r2SCAN+rVV10 predicts that Pca2₁ HfO2 with 6.25% Te on the cation sites (stress-free, one quasi-random Hf30Te2O64 cell, uniform polarization reversal with the polar and spacer layers swapping roles) has an average volume per cation in the transition-state structure of 36.02 Å³ and a calculated energy gap (at the transition state) of 3.9 eV.

DFT-r2SCAN predicts that nickel monoaluminide (NiAl) (space group Pm-3m, No. 221) (remark: not checked against measurements) has a ballistic conductance per cross-sectional area of the bulk crystal for [1-21] transport at 300 K of 1.05 ×10¹⁵ S/m².

HSE06 on r2SCAN geometries gives a Zn atom (with a share of the trapped electrons; neighbours O at 1.87, 2.00 and 2.49 Å; nearest metal Zn at 2.48 Å; 1.58 Å from the defect) at an O vacancy holding one H (charge -1; as H on metal; the missing O was bonded to 1 In, 1 Ga and 2 Zn; nearest metals Zn at 1.6 Å, In at 1.6 Å, Zn at 2.1 Å, Zn at 2.4 Å and Ga at 2.9 Å) in amorphous In-Ga-Zn-O (In:Ga:Zn = 1:1:4) (remark: such values missed their lab check; a learned potential made the glass; it may ionize in a larger cell; metals trap two of the electrons, and in HSE06 such forms are almost never as stable as charge +1) a ⁶⁷Zn quadrupolar coupling constant C_Q of 40.5 MHz and an EFG asymmetry parameter η of 0.54.

r2SCAN+rVV10 predicts that the added Ag atom (originally bonded to 3 Ag) on Ag(111) with a single adatom (1.80 nm² cell) has a Bader charge q of the silver atom of 0.02 e and a shortest silver–surface bond length of 2.71 Å.

r2SCAN+rVV10//rev-vdW-DF2 gives NH3 adsorbed on Si-terminated CoSi2(111) (remark: the same calculation in rev-vdW-DF2 missed its lab check on binding energies) a harmonic-oscillator adsorption free energy at 10 Pa, 200 °C of 0.07 eV, a harmonic-oscillator adsorption free energy at 10 Pa, 300 °C of 0.29 eV and a harmonic-oscillator adsorption free energy at 10 Pa, 400 °C of 0.50 eV.

HSE06-D3(BJ)//r2SCAN+rVV10 gives the reaction SiHCl* → Si* + HCl(g) (elimination from an adsorbed fragment; the group's Cl leaves with one of its own H atoms) bridging the two atoms of one dimer (Si and Si) on clean Si(001)-(2×1) apart from the reaction site (2.36 nm² cell) (remark: not checked against measurements) a reaction energy with products at infinite separation of 2.67 eV.

LAK on r2SCAN geometries predicts that ZnO (P63mc) with B on 2.78% of the Zn sites (1.2×10²¹ cm⁻³) (periodic array of neutral dopants, at the undoped r2SCAN lattice, no spin-orbit coupling) (remark: not checked against measurements) has an rms electron–impurity matrix element times supercell volume at momentum transfer 0.60 Å⁻¹, 1.05 eV from the band edge of 50 eV Å³.

DFT-r2SCAN gives an O vacancy occupied by two H in amorphous InGaZnO4 (remark: a learned potential made the glass; not checked against measurements; the RPA puts such levels lower in energy; some of its traps are shallow in r2SCAN, and may ionise in a larger cell) a σ of ε(+2/0) over sites of 0.22 eV and a standard deviation over sites of the transition level ε(+2/0), including any exothermic hop at each charge of 0.28 eV.

DFT-PBEsol predicts that the bcc Mo(110) / about 10 Å of melt-quenched W2C / bcc Mo(110) junction (the lowest in energy of 3 small samples, listed from the bottom up, close-packed rows parallel) (remark: the same calculation in r2SCAN missed its lab check; a learned potential made the glass; the film has reacted with the leads) has a rigid W_sep at the weakest rigid cut of 6.14 J m⁻², a relaxed W_sep, weakest rigid-cut plane of 5.22 J m⁻², an unrelaxed separation work between the underlying Mo and the W2C of 7.04 J m⁻² and a rigid W_sep at the W2C/upper Mo interface of 6.90 J m⁻².

RPBE//rev-vdW-DF2 gives the reaction CoCp2* → Co(Cp)* + (Cp)* on Al/Co-terminated CoAl(110) (remark: the program warned about an electronic state; the saddle has no imaginary mode on a rigid slab; DFT didn't follow the whole path; the reactant is unbound in this method, so this means little) a reaction barrier measured from the adsorbed reactant of 0.89 eV.

ωB97M-V/SMD//B3LYP-D4 gives NH3-induced splitting of Hf(OH)3-OHf(OH)3 (HfO2 model cluster) at its Hf–O bond under aqueous conditions (3 further explicit waters, etchant at 1 mol/L, a path on which the metal first binds the new group) (remark: this method missed its lab check; includes the metal's uptake of water; the metal may hold too few waters; forms with a further bridge, which can be much lower, were left out) a ΔGRC relative to isolated reactants (T = 25 °C) of -77.9 kJ/mol, an activation free energy from the separated reactants to the first transition state (Hf–N bond formation) at 25 °C of -61.1 kJ/mol, a Gibbs free energy of the intermediate (bond intact, new non-water ligand on the metal) relative to the separated reactants at 25 °C of -115.9 kJ/mol, a G(TS2) − G(separated reactants) for the Hf–O bond-breaking step at 25 °C of -47.9 kJ/mol and a Gibbs free energy of the product complex relative to the separated reactants at 25 °C of -59.9 kJ/mol.

PBEsol + non-self-consistent spin-orbit coupling on rescaled r2SCAN geometries gives a free-standing 0.34 nm thick (110) film of PtAl (space group P213) (6 atomic layers, both faces Al-terminated and cut 0.65 Å above the next Al/Pt layer) a density of states at the Fermi level of 0.580 states/(eV atom).

r2SCAN-D4//ωB97X-D3(BJ) gives the gas-phase dissociative electron attachment e⁻ + AlMe(SiH3) → AlMe + SiH3⁻ (remark: not checked against measurements) a thermochemical onset at 0 K of 0.36 eV.

DFT-HSE06 predicts that W on Ge's site in rutile GeO2 (space group P42/mnm) (in its lowest form at each charge) (remark: the supercell may bias an open shell's anisotropy; not checked against measurements) has a rate of change of formation energy with (001) in-plane biaxial tensile strain at charge 0 of -80 meV/% and a strain derivative of the defect formation energy under uniaxial tension along [100], charge state 0 of -22 meV/%.

RPBE gives VRh3 (space group Pm-3m, No. 221) (remark: not checked against measurements) a G/A (ballistic) across (001) of 0.835 ×10¹⁵ S/m², a G/A (ballistic) across (110) of 0.781 ×10¹⁵ S/m², a G/A (ballistic) across (111) of 0.797 ×10¹⁵ S/m² and an average Sharvin conductance per unit area over all plane orientations of 0.803 ×10¹⁵ S/m².

RPBE gives the (31-41) twin boundary in osmium with the hexagonal close-packed structure (remark: the same calculation in r2SCAN missed its lab check) an interfacial energy of the grain boundary of 2.303 J m⁻².

r2SCAN+rVV10 gives the band of the Hf-O stretch of OH bonded to Hf (3 modes per cell) on amorphous HfO2 with 6.7 OH per nm² (1.2 nm² cell) (remark: not checked against measurements; one small patch, and a learned potential made the glass) an out-of-plane IR intensity per cell of 75 km/mol.

binary-encounter-Bethe (BEB) theory on Hartree-Fock orbitals with an ωB97M-V threshold predicts that gaseous LaF3 (name: lanthanum trifluoride) (remark: not checked against measurements; Hartree-Fock's electronic state may differ from DFT's) has an electron-impact TICS at 15 eV of 0.183 Å², an electron-impact TICS at 20 eV of 1.33 Å², an electron-impact TICS at 30 eV of 3.40 Å², an electron-impact TICS at 50 eV of 5.87 Å², an electron-impact TICS at 70 eV of 6.94 Å² and an electron-impact TICS at 100 eV of 7.42 Å².

r2SCAN-D4//ωB97X-D3(BJ) predicts that the gas-phase dissociation Ni(CO)2(NCMe) → Ni(CO)2 + MeCN (NCMe: acetonitrile) (remark: not checked against measurements) has a BDE at 0 K of 1.24 eV.

ωB97X-D3(BJ) gives the gas-phase abstraction Ir(EtCp)(chd) + CH3 → Ir(cyclo[C(CHCH3)CHCHCHCH])(chd) + CH4 (chd: 1,3-cyclohexadiene) a partial atomic charge (Hirshfeld) on Ir in product 1 of 0.16 e, a new C–H bond length in the second product of 1.10 Å, a Mayer bond order of the new C-H bond in the second product of 1.00 and a Hirshfeld charge on C in the second product of -0.17 e.

B2GP-PLYP-D3(BJ)//ωB97X-D3(BJ) gives the gas-phase dissociative ionization e⁻ + HfCp2(OH)2 → HfCp2(OH) + OH⁺ + 2 e⁻ (remark: not checked against measurements) a thermochemical onset at 0 K of 17.80 eV.

DFT-r2SCAN predicts that Ir (space group Fm-3m) (in compression along [110], other stresses relaxed) has a transverse strain ε_[001] under an applied compressive strain of 0.8% of 0.3 %, a transverse strain ε_[001] under an applied compressive strain of 2% of 0.7 %, a transverse strain ε_[001] under an applied compressive strain of 4% of 1.4 %, a transverse strain ε_[001] under an applied compressive strain of 6% of 2.2 %, a transverse strain ε_[001] under an applied compressive strain of 8% of 3.1 % and a transverse strain ε_[001] under an applied compressive strain of 10% of 4.2 %.

ωB97M-V//ωB97X-D3(BJ) predicts that Br atom loss from gaseous PtBr2(CO)2 to form PtBr(CO)2 (remark: not checked against measurements) has a BDE at 0 K of 2.75 eV.

CCSD(T)//ωB97X-D3(BJ) gives the gas-phase ion-pair formation e⁻ + BHEt2 → BEt2⁺ + H⁻ + e⁻ (remark: not checked against measurements) a thermochemical onset at 0 K of 9.62 eV.